DFT results

At the DFT (LDA) level, Sn4S5Se3 in Cm (-4.5% biaxial strain in the (100) plane) shows an energy relative to the unstrained cell of 26.70 meV/atom and a mean in-plane stress, positive in tension of -4.457 GPa.
At the MACE-MPA-0 (machine-learned potential) level, h-magnesium oxide (uniaxial [0001] strain of +1.5%) shows an energy relative to the unstrained cell of 1.555 meV/atom and a uniaxial stress, positive in tension of 2.887 GPa.
At the DFT-PBEsol level, sodium metasilicate (Na2SiO3) in Cmc21, no. 36 (-2.4% equibiaxial strain in (010)) shows an energy relative to the unstrained cell of 5.915 meV/atom and a mean in-plane stress, positive in tension of -2.930 GPa.
At the MACE-MPA-0 (machine-learned potential) level, SnGeSi2O8 in P3 (+2.4% biaxial strain in the (0001) plane) shows an energy relative to the unstrained cell of 3.863 meV/atom and a mean in-plane stress, positive in tension of 1.403 GPa.